Simulation summary

A neutral Sn vacancy in titanium tin oxide (Ti₆Sn₂O) [Fm3̄m] (36-atom supercell, elemental reference states) was studied in HSE06 (remark: doubtful: it includes the strain energy of another functional's geometry), where its formation enthalpy equals 2.7 eV.
Within PBEsol, a neutral Bi antisite on the Mg site (9-fold site) in Mg-Ir-Bi compound Mg₆IrBi₂ [P31m] (27-atom supercell, elemental reference states) is found to have a formation enthalpy of 0.5 eV.
Within r²SCAN+D3(BJ)-ATM+SOC, neutral interstitial Sr in strontium gallium germanide (Sr₂Ga₂Ge) [C2/m] (30-atom supercell, elemental reference states) (remark: doubtful: it includes the strain energy of another functional's geometry) is found to have a formation enthalpy of 1.8 eV.
Within SevenNet-l3i5 (machine-learned potential), a neutral Ga vacancy (site 2 of 5) in ordered Ga₀.₆₂₅Al₀.₃₇₅P₀.₆₂₅As₀.₃₇₅ [P1] (32-atom supercell, elemental reference states) is found to have a formation enthalpy of 1.7 eV.